DFT results

Pt(100)/BiOBr(001); r2SCAN+rVV10 with HSE06 band edges (remark: this method failed a lab check: a barrier's change between two metals on one substrate); φ_Bn: -0.291 eV; φ_Bp: 3.09 eV
I4/m Ti4O5(101) on Fddd TiSi2(010); r2SCAN+rVV10; work of separation per unit area: 2.97 J/m2; minimum atom–atom distance between film and substrate: 2.24 Å; work function of Ti₄O₅ minus that of TiSi₂: -0.988 eV
MgSiN₂(010) with a ZrB₁₂(110) overlayer; r2SCAN+rVV10; minimum atom–atom distance between film and substrate: 1.45 Å; interfacial dipole: 1.95 eV
InSb(110)/Ge(110); r2SCAN+rVV10 with HSE06 band edges; valence-band edge of InSb above that of Ge: -0.398 eV [measured: the interface of Ge with InSb: valence band offset = 0 eV (in size, (110) face, amorphous Ge on InSb(110), photoemission)]
PbF₂(111)/Bi₂Se₃O₁₀(100); r2SCAN+rVV10 with HSE06 band edges; valence-band edge of PbF₂ above that of Bi₂Se₃O₁₀: 0.766 eV; conduction-band edge of PbF₂ above that of Bi₂Se₃O₁₀: 1.50 eV
TaB₂(101̄1) with a Mg(0001) overlayer; r2SCAN+rVV10; work of separation per unit area: 1.92 J/m2; minimum atom–atom distance between film and substrate: 2.31 Å; work function of Mg minus that of TaB₂: -0.588 eV
TlInO₂(OH)₂ [No. 6]; r²SCAN; magnetic moment: 0.00 μ_B/atom
AlN(0001)B with a Nb₂GaC(0001) overlayer, lattice match 2; r2SCAN+rVV10; minimum atom–atom distance between film and substrate: 2.41 Å; interfacial dipole: 1.09 eV
CaIr on a HfO₂ substrate; r²SCAN (remark: a learned potential made the glass; this method failed a lab check: effective work function on HfO₂); gate electrode EWF: 3.36 eV
PbI₂(0001) [4H polytype]/hexagonal MoS₂(0001); r2SCAN+rVV10 with HSE06 band edges; valence-band edge of PbI₂ above that of MoS₂: -0.841 eV; conduction-band edge of PbI₂ above that of MoS₂: -0.0885 eV
monoclinic Ga₂O₃(100)/MgF₂(100); r2SCAN+rVV10 with HSE06 band edges; valence-band edge of Ga₂O₃ above that of MgF₂: 2.40 eV; conduction-band edge of Ga₂O₃ above that of MgF₂: -3.06 eV
MgAl₂C₂(101̄1)/AlP(110); r2SCAN+rVV10 with HSE06 band edges; valence-band edge of MgAl₂C₂ above that of AlP: 0.855 eV; conduction-band edge of MgAl₂C₂ above that of AlP: 1.12 eV
TaRuSb(100)/ZnGa₂Te₄(100); r2SCAN+rVV10 with HSE06 band edges; valence-band edge of TaRuSb above that of ZnGa₂Te₄: -0.259 eV; conduction-band edge of TaRuSb above that of ZnGa₂Te₄: -0.551 eV
Cmc21 BaMgF4(010) on I-42d CuInSe2(110); r2SCAN+rVV10; work of separation per unit area: 0.528 J/m2; minimum atom–atom distance between film and substrate: 2.27 Å; interfacial dipole: -0.913 eV
ErAs/InAs(110) metal-semiconductor junction; r²SCAN; γ_int: 0.902 J/m2
CaF₂(111)/RbPrSe₂(0001); r2SCAN+rVV10 with HSE06 band edges (remark: 4f levels left out); valence-band edge of CaF₂ above that of RbPrSe₂: -7.31 eV; conduction-band edge of CaF₂ above that of RbPrSe₂: -0.328 eV
AlNbO₄(001) with a MoO₃(100) overlayer; r2SCAN+rVV10; work of separation per unit area: 0.332 J/m2; minimum atom–atom distance between film and substrate: 2.21 Å; interfacial dipole: -0.389 eV
LiH(100) with a Ru(101̄0) overlayer; r2SCAN+rVV10; minimum atom–atom distance between film and substrate: 1.76 Å; interfacial dipole: 2.43 eV
zirconium tantalum gallium boride Zr₂Ta₂GaB₆ [No. 166]; r2SCAN+rVV10; W_ad on Cu(111) (r²SCAN+rVV10): 4.53 J/m2
Ga₂AsP(001) [zincblende (100)] with a PrMg₂(100) overlayer; r2SCAN+rVV10; minimum atom–atom distance between film and substrate: 2.61 Å; interfacial dipole: -1.14 eV
SrAs(101̄0) with a ZrN(100) overlayer; r2SCAN+rVV10; minimum atom–atom distance between film and substrate: 2.73 Å; interfacial dipole: -0.487 eV
monoclinic HfO₂(111̄) with a Pd₂B(110) overlayer; r2SCAN+rVV10; minimum atom–atom distance between film and substrate: 2.19 Å; interfacial dipole: 0.242 eV
Na₂O(111)/BaO(100); r2SCAN+rVV10 with HSE06 band edges; valence-band edge of Na₂O above that of BaO: -0.135 eV; conduction-band edge of Na₂O above that of BaO: 0.230 eV
Pm-3m AuZn(110) on P63mc AlN(11-20); r2SCAN+rVV10; minimum atom–atom distance between film and substrate: 1.97 Å; interfacial dipole: 0.605 eV